Computed values

r2SCAN+rVV10 gives Fr2LaInCl6 (Fm-3m) an average Bader charge of Fr of 0.91 e, an average Bader charge of La of 2.08 e, an average Bader charge of In of 0.81 e and an average Bader charge of Cl of -0.78 e.

r2SCAN+rVV10 gives Rb3K4NaBr8 (R-3m) an average Bader charge of Rb of 0.83 e, an average Bader charge of K of 0.84 e, an average Bader charge of Na of 0.90 e and an average Bader charge of Br of -0.84 e.